Simulation summary

1. hexagonal wurtzite Al0.67Sc0.33N(0001) slab between the Rh-terminated (001) surfaces of two RhAl electrodes shorted together, 8 cation planes thick, ordered alloy with zigzag chains of the rarer cation, CsCl-type RhAl strained to fit the film, abrupt single-domain model, polarized from bottom to top, with one N moved from the film's outermost layer into the electrode at the top interface, one per 83 Å², neutral cell: LDA on r2SCAN+rVV10 geometries (remark: not checked against measurements; the electrode is strained by up to 5.3%) E(N moved into electrode) − E(N on its original site) 4.42 eV